{"compound": "a free-standing (100) film of 6 cation layers cut from monoclinic (P21/c) HfO2", "system": "with 1 × (O replaced by NH) on each face per 27 Å² cell", "method": "one-shot HSE06 on r2SCAN+rVV10 orbitals and geometries", "remark": "not checked against measurements", "surface energy (mean of both faces, relative to the crystal and free NH3 and H2O at 0 K) [J/m2]": 2.41, "energy relative to the bulk monoclinic (P21/c) phase and free NH3 and H2O at 0 K [meV per cation]": 681.5, "energy change from the bare film (per O replaced by NH, taking up NH3 and giving off H2O, negative if favorable) [eV]": 0.989}
{"compound": "isolated slab with 4 metal-atom layers built from bulk ferroelectric Pca21 ZrO2 in the (010) orientation", "system": "polar axis c, with 2 × (O replaced by 2 F) on each face per 27 Å² cell", "method": "LDA on r2SCAN+rVV10 geometries", "remark": "not checked against measurements; it may have no barrier to the lower form; only metastable", "surface energy (mean of both faces, relative to the crystal and free HF and H2O at 0 K) [J/m2]": -1.04, "energy relative to the bulk monoclinic (P21/c) phase and free HF and H2O at 0 K [meV per cation]": -393.9, "energy change from the bare film (per O replaced by 2 F, taking up HF and giving off H2O, negative if favorable) [eV]": -2.466, "magnitude of the difference between its faces' vacuum levels [eV]": 1.63}